DFT results

r2SCAN+rVV10 predicts that Sr2SiSe2S2 in P21/m has an electron effective mass of 0.66 m_e.

r2SCAN gives La$_8$InAl$_7$O$_{24}$ in Pm$\bar{3}$m, #221 an electron effective mass of 0.62 m_e.

r2SCAN+rVV10 gives Sr2Ag2USe5 in C2/m an electron effective mass of 6.90 m_e.

r2SCAN predicts that beta-Er(BH$_4$)$_3$ has an electron effective mass of 0.70 m_e.

r2SCAN gives SrCdTi$_2$O$_6$ in C2/c, #15 an electron effective mass of 0.90 m_e.

r2SCAN+rVV10 predicts that Rb$_3$AgHg$_2$Cl$_8$ in P$\bar{3}$m1, #164 has an electron effective mass of 0.46 m_e.

r2SCAN+rVV10 gives Cs$_2$HgSeBr$_6$ in I4/mmm, #139 an electron effective mass of 0.37 m_e.

r2SCAN gives Ba$_3$Sr(C$_2$O$_4$)$_4$ in P1, #1 an electron effective mass of 4.50 m_e.

r2SCAN+rVV10 predicts that CuC$_5$NH$_3$I$_4$ in P$\bar{1}$, #2 has an electron effective mass of 1.50 m_e.

r2SCAN+rVV10 predicts that NaNbOCl$_4$ in C2, #5 has an electron effective mass of 2.00 m_e.

r2SCAN+rVV10 predicts that C$_{18}$H$_{10}$Cl$_2$O$_2$S$_2$ in P$\bar{1}$, #2 has an electron effective mass of 10.00 m_e.

r2SCAN gives Lu$_6$Si$_4$O$_{17}$ in P2/c, #13 an electron effective mass of 0.50 m_e.